Calculated properties

Formula  Symmetry  Case  Theory  Result
Ba2SrHf3O9  P4/mmm  -  r²SCAN  bulk modulus 172 GPa
ordered Hg0.5Cd0.5Te  R3m  -  PBE  volume 36 Å³/atom
Sc3AlO6  Pm  keeping the AlGa3O6 lattice  PBEsol  mean distance to the nearest neighbour 1.882 Å; mean distance from the Sc site to its first shell of neighbours 2.020 Å
α-NiS  -  (11-20) plane strained biaxially by +2.4%, remaining dimensions unchanged  PET-OMat-S (machine-learned potential)  lowest optical phonon at the zone centre (negative if imaginary) 73.87 cm⁻¹